rev-vdW-DF2 predicts that the reaction Ru(CO)4* → Ru(CO)3* + CO* on Ru/Si-terminated CsCl-type RuSi(110) precovered with 16.5 Ru per nm² (cell cross-section 0.97 nm^2) (remark: the program warned about an electronic state) has a Ru-C distance in the transition state (breaking bond) of 2.69 Å, a magnitude of the transition state's imaginary frequency (rigid slab) of 75 cm-1, a net Bader charge on the adsorbate in the transition state of -1.20 e and a zero-point correction to the forward barrier of -0.01 eV.
rev-vdW-DF2 predicts that the reaction Ru(CH3)Cp(CO)2* + O* → Ru(CH3)Cp(CO)* + CO2* on Ru(0001) precovered with 10.1 O per nm² (1.59 nm² cell) (remark: the barrier may be too high, as the path starts above the reactants' lowest state; the barrier may be too low, as DFT didn't follow the whole path; DFT didn't follow the whole path) has a Ru-C distance in the transition state (breaking bond) of 2.02 Å, a C-O distance in the transition state (forming bond) of 1.92 Å, a magnitude of the transition state's imaginary frequency (rigid slab) of 115 cm-1, a net Bader charge on the adsorbate in the transition state of 0.24 e and a zero-point correction to the forward barrier of 0.00 eV.
rev-vdW-DF2 gives the elementary step Ru(CH3)Cl(CO)3* + H* → RuCl(CO)3* + CH4* on Al/Ru-terminated RuAl(110) (remark: a much lower path may exist) a Ru-C distance in the transition state (breaking bond) of 2.30 Å, a C-H distance in the transition state (forming bond) of 1.59 Å, a magnitude of the transition state's imaginary frequency (rigid slab) of 970 cm-1, a net Bader charge on the adsorbate in the transition state of -1.93 e and a zero-point correction to the forward barrier of -0.03 eV.